{"compound": "AlGa4YN6", "space_group": "Cm", "method": "PBE", "speed of sound (shear waves, polycrystal) [km s⁻¹]": 3.828, "Θ_D (elastic) [K]": 547.9}
{"compound": "PbCs2O3", "space_group": "Cmc2_1", "system": "at 2 gigapascals", "method": "PBEsol+D3", "electron effective mass m* [m0]": 0.47}
{"compound": "Ga2InPSb2", "space_group": "P3m1", "method": "PBE+D3(BJ)", "remark": "doubtful: it includes the strain energy of another functional's geometry", "E_form [eV atom⁻¹]": -0.08}
{"compound": "W3MoSe8", "system": "sheet", "method": "LAK", "hole eff. mass (directional harmonic avg.) [m0]": 0.459}